The (010) facet of monoclinic RbO$_{2}$ in C2/c (4.5 Å thin film) was studied in r2SCAN meta-GGA, where its average nearest-neighbour interatomic distance equals 1.810 Å, its film thickness (nucleus to nucleus) equals 2.966 Å and its minimum interatomic distance equals 1.337 Å.